Al1 As2 Ga3 Sb2 [Pm, no. 6] by HSE06 hybrid DFT (remark: doubtful: it includes the strain energy of another functional's geometry) -> energy of mixing from Ga3AlAs4 and Ga3AlSb4 in the Pm structure 24.09 meV/atom